{"formula": "LiAl", "sg": "Fd3̄m", "case": "complex of one Al atom on an Li site and one Li vacancy", "xc": "RPBE + transition-state theory with r2SCAN vibrations", "remark": "the same calculation in r2SCAN missed its lab check on diffusion in compounds", "log10 of the defect's own diffusion coefficient in cm²/s at 300 °C": -4.8}
{"formula": "free pair of neutral potassium and scandium atoms", "case": "lowest electronic state found, relative to the separated-atom limit", "xc": "scalar-relativistic LDA", "remark": "not checked against measurements", "interaction energy (1.8 Å apart) [eV]": 3.947, "interaction energy (2 Å apart) [eV]": 1.661, "interaction energy (2.2 Å apart) [eV]": 0.601, "interaction energy (2.4 Å apart) [eV]": 0.053, "interaction energy (2.6 Å apart) [eV]": -0.274, "interaction energy (2.8 Å apart) [eV]": -0.467}
{"formula": "aqueous Si-O scission with F⁻ as the etching species (Si(OSiH₃)₂F-OSiH₃ cluster for SiO₂)", "case": "explicit solvation by 3 further H2O, 1 mol dm⁻³ etchant, by an associative mechanism", "xc": "B3LYP-D4/C-PCM", "remark": "this method missed its lab check", "Gibbs energy rise at 25 °C (between the two points that set ωB97M-V's barrier) [kJ/mol]": 99.6}
{"formula": "clean Ru(0001) vs. a-Si₃N₄, σ(NH₂) = 4.3 nm⁻², σ(NH) = 4.3 nm⁻²", "case": "initial uptake of bis(ethylcyclopentadienyl)ruthenium after the inhibitor hexamethyldisilazane (100 Pa; a full layer wherever it stays), precursor partial pressure 10 Pa", "xc": "transition-state theory on r2SCAN+rVV10 (no better than guessing on published processes)", "remark": "this method missed its lab check on sticking probabilities; first steps on ideal surfaces, not a film's selectivity; one patch of a glass that a learned potential made; the slab has a lower form; this approach missed its lab check on selectivity; uptake on Ru(0001) is rough; uptake on Si3N4 is rough", "log10 of the uptake rate on Ru(0001) over that on Si3N4 (150 °C)": 19.3, "log10 of the uptake rate on Ru(0001) over that on Si3N4 (250 °C)": 15.6, "log10 of the uptake rate on Ru(0001) over that on Si3N4 (350 °C)": 13.1}
{"formula": "bare Mo(110)", "case": "reaction HCOOH → CHO2* + H* (by C-H scission), 1.12 nm² cell, gas at 10 Pa", "xc": "transition-state theory on optB88-vdW//r2SCAN+rVV10", "remark": "r2SCAN+rVV10 missed its lab check on sticking probabilities", "log10 of the net rate per site in s⁻¹, ignoring competing reactions (150 °C)": 4.6, "log10 of the net rate per site in s⁻¹, ignoring competing reactions (250 °C)": 4.5, "log10 of the net rate per site in s⁻¹, ignoring competing reactions (350 °C)": 4.5, "log10 of the net rate per site in s⁻¹, ignoring competing reactions (450 °C)": 4.5}
{"formula": "amorphous In-Zn oxide (In:Zn = 5:1)", "case": "In atom (bonded to 5 O; 3.73 Å from the defect) at interstitial H (charge +1; as a hydroxyl; nearest metals In at 2.5 Å, In at 2.7 Å, In at 2.8 Å, In at 2.8 Å and In at 2.9 Å)", "xc": "HSE06 on r2SCAN geometries", "remark": "such values missed their lab check, which had only other elements; a learned potential made the glass", "quadrupole coupling C_Q of ¹¹⁵In [MHz]": 314}
{"formula": "amorphous InGaZnO4 (cooled at 270 K/ps)", "case": "Ga atom (bonded to 4 O; 2.78 Å from the defect) at an O vacancy (charge 0; the missing O was bonded to 3 In and 1 Ga; nearest metals In at 1.5 Å, In at 2.1 Å, In at 2.4 Å, Ga at 2.8 Å and In at 3.7 Å)", "xc": "DFT-r2SCAN", "remark": "not checked against measurements; a learned potential made the glass; with the core hole its sign may differ", "initial-state Ga 1s binding-energy shift (relative to its element's mean in the defect-free film) [eV]": 0.43, "initial-state Ga 1s binding-energy shift (relative to the same atom without the defect) [eV]": -0.17}
{"formula": "SnO₂ (tetragonal, P42/mnm) with 4.17% W occupancy of the Sn site (1.1×10²¹ cm⁻³)", "case": "periodic charge-neutral doping, pristine r2SCAN lattice constants, SOC not included", "xc": "HSE06 on r2SCAN geometries", "remark": "not checked against measurements; dopant states pin the Fermi level, so the carrier count is an estimate", "mean energy of the lowest minority-spin W d level in the conduction band (above the valence band edge) [eV]": 5.08, "bottom of the lowest minority-spin W d level in the conduction band (above the valence band edge) [eV]": 5.05, "top of the lowest minority-spin W d level in the conduction band (above the valence band edge) [eV]": 5.10, "filling of the lowest minority-spin W d level in the conduction band [%]": 0.0, "share on W of the lowest minority-spin W d level in the conduction band [%]": 56}
{"formula": "dissociation of adsorbed SiI₃OCH(CH₃)₂ into adsorbed SiI₂OCH(CH₃)₂ and adsorbed I on the Si-terminated (021) surface of C49-TiSi₂ (indexed with a < c < b)", "xc": "harmonic transition-state theory on optB88-vdW//rev-vdW-DF2", "remark": "the same calculation in rev-vdW-DF2 missed its lab check on barriers", "log10 of the forward rate constant in s⁻¹ (200 °C)": 12.3, "log10 of the forward rate constant in s⁻¹ (300 °C)": 12.3, "log10 of the forward rate constant in s⁻¹ (400 °C)": 12.4, "log10 of the backward rate constant in s⁻¹ (300 °C, per site at unit coverages)": 0.3, "log10 of the reaction probability per collision from the gas (300 °C)": 0.0}
{"formula": "amorphous Al₂O₃ with 7.2 OH per 100 Å² of surface", "case": "inhibitor layer of 1,2-ethanedithiol (bound by ethanedithiol + OH* → C2H5S2* + H2O), 1.11 nm² of surface per supercell", "xc": "ωB97M-V//r2SCAN+rVV10", "remark": "r2SCAN+rVV10 missed its lab check on layers' densities and losses; one patch of a glass that a learned potential made; the full layer is unfavourable at 200 °C and 100 Pa; the slab has a lower form", "reaction energy per added molecule (from 1.8 to 2.7 per nm²) [eV]": 0.19, "reaction energy per added molecule (from 2.7 to 3.6 per nm²) [eV]": 0.56}
{"formula": "Si(111) covered by 1 ML H (one per top Si atom)", "case": "etch step (*Si)3SiCl + Cl2(g) → (*Si)2SiCl2 + *SiCl (Cl2 breaking the Si-Si back bond), periodic surface cell, 1.15 nm² in area", "xc": "HSE06-D3(BJ)//r2SCAN+rVV10", "remark": "r2SCAN+rVV10 missed its lab check on barriers; a lower path may exist", "activation barrier (from the adsorbed state) [eV]": 1.17, "transition-state energy (relative to the separated reactants) [eV]": 0.92, "overall barrier (largest rise from any state to a later one) [eV]": 1.17}
{"formula": "Ni₂Si", "sg": "Pnma", "case": "interstitial hydrogen (Hᵢ) diffusion", "xc": "r2SCAN+rVV10 on rescaled r2SCAN geometries", "remark": "not checked against measurements; reaching this path from the most stable site may cost more", "migration barrier for diffusion in three dimensions (without zero-point energy) [eV]": 0.50, "migration barrier for diffusion in three dimensions (with zero-point energy from r2SCAN) [eV]": 0.55}
{"formula": "amorphous Si₃N₄ with 4.3 NH₂ and 4.3 NH per 100 Å² of surface", "case": "MoO2Cl2 adsorbed on a full inhibitor layer of phenol (bound by phenol → C6H5O* + H*; 1.7 per nm²), less one molecule per cell,, 1.16 nm² of surface per supercell", "xc": "transition-state theory on HSE06-D3(BJ)//r2SCAN+rVV10", "remark": "not checked against measurements; one patch of a glass that a learned potential made; the slab has a lower form; with estimated vibrations", "Arrhenius activation energy of molecular desorption (400 °C) [eV]": 1.65, "log10 of the rate constant of molecular desorption in s⁻¹ (250 °C)": 2.7, "log10 of the rate constant of molecular desorption in s⁻¹ (400 °C)": 6.2, "log10 of the rate constant of molecular desorption in s⁻¹ (550 °C)": 8.5}
{"formula": "methylated a-SiO₂ slab modeling SiOCH, bearing 2.8 Si-CH₃ groups and 1.4 OH groups per nm²", "case": "bis(ethylcyclopentadienyl)ruthenium adsorbed on a full inhibitor layer of (tert-butyl)(dimethylamino)dimethylsilane (bound by SiMe2(tBu)(NMe2) + H* → SiC6H15* + C2H7N; 0.7 per nm²), 1.45 nm² of surface per supercell", "xc": "transition-state theory on HSE06-D3(BJ)//r2SCAN+rVV10", "remark": "not checked against measurements; one patch of a glass that a learned potential made; the slab may have a lower form; with estimated vibrations", "Arrhenius activation energy of molecular desorption (250 °C) [eV]": 0.80, "log10 of the rate constant of molecular desorption in s⁻¹ (150 °C)": 8.6, "log10 of the rate constant of molecular desorption in s⁻¹ (250 °C)": 10.5, "log10 of the rate constant of molecular desorption in s⁻¹ (350 °C)": 11.7}
{"formula": "amorphous In-Ga mixed oxide with a molar In-to-Ga ratio of 3:1", "case": "O atom (bonded to 3 In and 1 Ga; 2.62 Å from the defect) at an O vacancy holding two H (charge 0; as two H on metals; the missing O was bonded to 1 In and 2 Ga; nearest metals Ga at 1.9 Å, Ga at 2.0 Å, In at 2.3 Å, In at 3.2 Å and Ga at 3.2 Å)", "xc": "HSE06 on r2SCAN geometries", "remark": "such values missed their lab check; a learned potential made the glass; the sign means little, as η is near 1", "quadrupole coupling C_Q of ¹⁷O [MHz]": 2.23}
{"formula": "Ru", "sg": "P6₃/mmc", "case": "tin as a solute on the (0001) face, non-reconstructed (011̄9) stepped surface, terraces of average width 10.5 Å bounded alternately by A and B steps, for the densely packed B step with triangular microfacets, Sn line density 1/(8.1 Å) along the step, taking Sn substituted for Ru in the topmost layer at mid-terrace as zero", "xc": "r2SCAN+rVV10 on rescaled PBEsol geometries", "remark": "not checked against measurements", "site energy (in place of a step-edge Ru atom) [eV]": -0.34, "site energy (in place of a top-layer Ru atom at the step's foot) [eV]": 1.60, "site energy (attached to the step as an adatom, with the extra Ru atom at the bulk's energy) [eV]": 0.07, "site energy (as an adatom on the terrace, with the extra Ru atom at the bulk's energy) [eV]": 0.78}
{"formula": "missing Cu atom in the fcc Cu(311) surface", "case": "larger surface supercell with 165 sites in total, non-reconstructed", "xc": "DFT-PBEsol", "remark": "the same calculation in r2SCAN missed its lab check on pure metals' adatoms", "migration barrier (along [0-11]) [eV]": 0.59, "migration barrier (across [0-11]) [eV]": 0.94}
{"formula": "m-HfO₂", "case": "indium atom occupying a hafnium lattice site next to an oxygen-site vacancy (InHf–VO), charge +1, on the O site with 3 Hf at 2.04 to 2.14 Å, atom: In with 6 O at 2.09 to 2.27 Å, part of the defect", "xc": "r2SCAN ΔSCF", "remark": "such values missed their lab check, which had only other elements", "core-level In 3d binding-energy shift (relative to In on Hf's site at charge -1) [eV]": 0.83, "initial-state part of the In 3d shift (relative to In on Hf's site at charge -1) [eV]": 0.89, "final-state (screening) part of the In 3d shift (relative to In on Hf's site at charge -1) [eV]": -0.06}
{"formula": "hydroxylated rutile SnO2(110), with 4.7 terminal OH and 4.7 bridging OH per nm², after replacing 9.3 OH per nm² by Cl", "case": "periodic surface cell, 1.29 nm² in area", "xc": "rev-vdW-DF2//r2SCAN+rVV10", "remark": "sensitive to the slab's thickness", "shift of the vacuum level from the unmodified surface (against the potential deep in the slab) [eV]": 0.94}
{"formula": "O vacancy with one H inside, in amorphous GaZnO (cation ratio Ga:Zn = 1:2)", "case": "Ga–H–Zn bridge in charge state 0, Ga–H 1.64 Å, H–Zn 1.73 Å, min. H···O separation 2.48 Å", "xc": "DFT-r2SCAN", "remark": "a learned potential made the glass", "Bader charge of H [e]": -0.44}
{"formula": "GaN in the NaCl (B1) structure containing 50% scandium on the metal sites", "case": "fully relaxed, single Ga₂₄Sc₂₄N₄₈ SQS", "xc": "DFT-PBEsol", "remark": "the same calculation in r2SCAN+rVV10 missed its lab check", "energy relative to the wurtzite phase [meV per formula unit]": 124.7}
{"formula": "gaseous V(SH)3", "case": "name: tris(sulfanyl)vanadium", "xc": "ωB97M-V//ωB97X-D3(BJ)", "V 3d share of the extra electron's orbital in the relaxed anion [%]": 87, "V 4s share of the extra electron's orbital in the relaxed anion [%]": 11, "root-mean-square radius of the extra electron's orbital in the relaxed anion [Å]": 1.1}
{"formula": "gaseous IrO2H2", "case": "name: dihydridodioxoiridium", "xc": "binary-encounter-Bethe (BEB) theory on Hartree-Fock orbitals with an ωB97M-V threshold", "remark": "not checked against measurements; its ionization threshold is unsure; Hartree-Fock's electronic state may differ from DFT's", "peak total electron-impact ionization cross section [Å²]": 7.63, "electron energy at the peak of the ionization cross section [eV]": 92}
{"formula": "tetragonal (P42/nmc) ZrO2 with Sr on 3.12% of the cation sites and compensating vacancies on 1.56% of the O sites", "case": "clamped to the polar phase's (111) plane at +2% biaxial strain, in its own lowest orientation, one quasi-random Zr31SrO63 cell", "xc": "r2SCAN+rVV10", "remark": "not checked against measurements; the tetragonal cell is distorted, and is tetragonal only on average", "computed band gap (counting any defect levels) [eV]": 4.10}
{"formula": "fluorinated bixbyite Y2O3(111), with 3.1 bridging F per nm²", "case": "surface Y atom (bonded to 5 O; 1.1 Å below the surface's top heavy atom; one of 3 alike)", "xc": "r2SCAN on r2SCAN+rVV10 geometries", "Bader charge of Y (ground state) [e]": 2.18, "Bader charge of Y (with the core hole, counting its charge) [e]": 2.48}
{"formula": "an isolated pair of neutral P and Lu atoms", "case": "lowest electronic state found, spin-unrestricted", "xc": "scalar-relativistic r2SCAN", "expectation value of S² (0.6 Å apart)": 2.01, "expectation value of S² (0.7 Å apart)": 2.01, "expectation value of S² (0.8 Å apart)": 2.01, "expectation value of S² (0.9 Å apart)": 2.01, "expectation value of S² (1 Å apart)": 2.01, "expectation value of S² (1.1 Å apart)": 2.01}
{"formula": "(0001) face of 4H-SiC with a single hydrogen atom on every outermost silicon", "case": "reaction Si-H* + SiMe3(NMe2) → Si-SiMe3* + HNMe2 (SiMe3(NMe2) = (dimethylamino)trimethylsilane), surface cell area 0.98 nm², p = 10 Pa", "xc": "transition-state theory on r2SCAN+rVV10", "remark": "this method missed its lab check on sticking probabilities; on the hexagonally stacked one of this polytype's two terraces", "Arrhenius activation energy of the reaction from the adsorbed state (250 °C) [eV]": 2.89, "log10 of the prefactor of the reaction from the adsorbed state in s⁻¹ (250 °C)": 9.9, "log10 of the rate constant of the reaction from the adsorbed state in s⁻¹ (250 °C)": -18.0, "log10 of the reverse rate constant in s⁻¹ (250 °C)": -7.0, "log10 of the reaction probability per collision (250 °C)": -31.6}
{"formula": "hydroxylated monoclinic ZrO2(001), with 7.5 bridging OH per nm²", "case": "surface O atom (bonded to H and 2 Zr; level with the surface's top heavy atom; one of 4 alike)", "xc": "HSE06 ΔSCF on r2SCAN+rVV10 geometries", "remark": "its lab check passed, but had no case like this", "core-level O 1s binding energy (from the vacuum level, calibrated to one measured line) [eV]": 536.25, "core-level O 1s binding-energy shift (relative to the substrate's own line) [eV]": 1.21}
{"formula": "Y/Al co-doped SrTiO₃ perovskite (6 Y replacing Sr and 6 Al replacing Ti per 8 f.u.)", "case": "one quasi-random cell, stress-free, space group Pm, pseudocubic axes a ≤ b ≤ c, single domain at 0 K and fixed strain", "xc": "r2SCAN+rVV10 with PBEsol's Born charges and ε∞", "remark": "this method missed its lab check; omits the quantum motion that keeps real SrTiO3 non-polar", "lowest principal static permittivity": 20.8, "middle principal static permittivity": 23.1, "highest principal static permittivity": 26.0}
{"formula": "adsorbed Al(CH₂CHCH₂)(C₂H₅) on Al/Co-terminated CoAl(110)", "xc": "rev-vdW-DF2", "shortest bond from adsorbate Al to surface Co [Å]": 2.27, "shortest bond from adsorbate Al to surface Al [Å]": 2.80, "shortest bond from adsorbate C to surface Co [Å]": 2.06, "longest Al-C bond length within the adsorbate [Å]": 2.46, "longest C-C bond length within the adsorbate [Å]": 1.54}
{"formula": "am-Ga₂O₃", "case": "O atom (bonded to 3 Ga; 2.93 Å from the defect) at an O vacancy holding one H (charge +1; as H on metal; the missing O was bonded to 3 Ga; nearest metals Ga at 1.7 Å, Ga at 2.5 Å, Ga at 2.6 Å, Ga at 3.6 Å and Ga at 3.6 Å)", "xc": "HSE06 on r2SCAN geometries", "remark": "such values missed their lab check; a learned potential made the glass; includes a lasting rearrangement of the glass", "quadrupole coupling C_Q of ¹⁷O [MHz]": 4.17}
{"formula": "a 4-atom Ni cluster on a free monolayer of MoS2, with one top S in 16 missing", "case": "lowest form found, unreacted with the surface", "xc": "HSE06+D3(BJ)//r2SCAN+rVV10", "remark": "the same calculation in r2SCAN+rVV10 missed its lab check", "binding energy per atom against free atoms (positive if bound) [eV]": 3.03}